DFT results

Crystal & Space group & System & Theory & E_strain [meV atom⁻¹] & Half-trace of the in-plane stress tensor (compression negative) [GPa] \\
\hline
Lu2La2N3F3 & No. 6 & (001) plane strained biaxially by +1% & r2SCAN & 1.404 & 1.635 \\